Formula & Symmetry & Method & Result \\
\hline
Ba5In2Ga3Bi & P-6m2 & r2SCAN & crystal density 5.97 g/cm^3; E_coh 3.03 eV/atom; D(EF) 0.209 per eV per atom \\
PHF2 & P21/m & r2SCAN+rVV10 & crystal density 2.01 g/cm^3; formation energy ΔEcp relative to the most competing phases 221 meV per atom; E_coh 3.46 eV/atom \\